Calculated properties

With HSE06, we obtain for Cr_{Ti} in antiferrodistortive STO (charge 0, spin 1, about C1 symmetry, nucleus: Cr with 6 O at 1.80 to 2.01 Å, part of the defect and with the most spin) (remark: transition-metal guests' couplings missed their lab check; some of the distortion may be the host's own; the orbital term is left out, and may be large) an isotropic ⁵³Cr hyperfine coupling a of 29.4 MHz and an axial ⁵³Cr hyperfine coupling b (A∥ = a + 2b) of -13.2 MHz.